- Al boundary self-diffusion along the Σ5 (210)[001] symmetrical tilt GB in fcc Al: RPBE (remark: the same calculation in r2SCAN missed its lab check) Em of the Al vacancy along [001] 0.25 eV, Em of the Al vacancy along [1-20] 0.25 eV, diffusion barrier of the Al self-interstitial along [001] 0.27 eV